{"formula": "Al2 Cr1 Zn1", "sg": "I4/mmm", "case": "ISPIN = 1", "xc": "r²SCAN", "density [g/cm³]": 5.25, "cohesive energy [eV/atom]": 3.07, "states at Fermi level [per eV per atom]": 0.084}
{"formula": "Hf1 N5 Sc1 Ti2", "sg": "Cm", "xc": "an optimally tuned hybrid (PBE-based, with a spin-orbit correction)", "calculated excess of the least direct gap over the band gap, by the optimally tuned hybrid [eV]": 0.29}
{"formula": "F3 O4 Rb1 Ru2", "sg": "C2", "xc": "r²SCAN+rVV10", "largest atomic moment [μB]": 1.11, "magnetisation [T]": 0.00, "lead of parallel spins over the best other order [meV per magnetic atom]": -230}
{"formula": "Bi1 Ru1 Se1", "sg": "P21/c", "xc": "HSE06", "calculated band gap [eV]": 0.95}
{"formula": "yttrium triiodide (YI3)", "sg": "P63/mmc", "xc": "an optimally tuned hybrid with spin-orbit coupling", "calculated band gap [eV]": 3.55}
{"formula": "Mn2F5", "sg": "Pc", "xc": "r²SCAN+U", "formation energy [eV per atom]": -2.77}
{"formula": "Al1 Cd1 Cl4", "sg": "P-3", "xc": "G0W0 with the Bethe-Salpeter equation (from r²SCAN)", "energy of the lowest direct exciton by G0W0 and the Bethe-Salpeter equation [eV]": 4.42, "calculated binding energy of the exciton that the optical gap counts [eV]": 0.95}
{"formula": "lead monoselenide (PbSe)", "sg": "I4/m", "xc": "r²SCAN+rVV10", "density [g/cm³]": 7.43, "energy above competing phases [meV/atom]": 134, "cohesive energy [eV/atom]": 3.44, "experiment": "PbSe (Fm-3m): cohesive energy 523 kJ/mol (heats of formation); PbSe (cubic, Fm-3m): density 8.15 g/cm³"}